Crystal; Space group; Method; Remark; Result
Fe2 Ni1 Pd3 Pt2; Amm2, orthorhombic; PET-OMat-S (machine-learned potential); -; ΔEf -0.08 eV/atom
Ge6 Ir7 Y4; Im-3m, cubic; PET-OMAD-S (machine-learned potential); -; "Voigt–Reuss–Hill shear modulus 94.96 GPa; polycrystalline Young's modulus (Hill) 239.7 GPa; c11 279.5 GPa; c12 111.7 GPa; c44 103.2 GPa; Voigt-Reuss-Hill Poisson ratio ν_VRH 0.262"
SrHgAs; P-6m2; TM; -; atomic volume 26.7 Å³ per atom
SrLi2Pt; Cmcm; PET-OMat-S (machine-learned potential); without LO-TO splitting; highest Γ-point phonon frequency 386 1/cm